dititanium carbide, thin (100)-oriented layer, around 10 Å in thickness
functional: DFT (r2SCAN)
near-Fermi-level density of states (DOS, window half-width ≈ 0.2 eV): 0.871 states/eV per atom

NbMo₃(110) in No. 225, 4.5 Å thin film
functional: DFT (PBEsol)
near-Fermi-level density of states (DOS, window half-width ≈ 0.2 eV): 1.095 states/eV per atom

TaNiGe(100) in No. 62, 6.2 Å thin film
functional: hybrid DFT (HSE06)
near-Fermi-level density of states (DOS, window half-width ≈ 0.2 eV): 0.723 states/eV per atom

Ti₂MnFe(110) in No. 225, 4.1 Å thin film
functional: rev-vdW-DF2+SOC
remark: doubtful
near-Fermi-level density of states (DOS, window half-width ≈ 0.2 eV): 1.350 states/eV per atom
largest local spin magnetic moment μ_spin: 2.408 μB
maximum on-site orbital magnetic moment (absolute value): 0.038 μB